DFT results

Pnnm RuP2(101) on R3m CsGeI3(11-20) | r²SCAN+rVV10 with HSE06 band edges | valence band offset of RuP2 with respect to CsGeI3: -0.463 eV | conduction band offset of RuP2 with respect to CsGeI3: -0.485 eV
TaN(10-10) (P-6m2)/Te(10-10) stack | r²SCAN+rVV10 (remark: this method failed a lab check: work of separation) | ideal work of separation (W_sep): 0.474 J/m²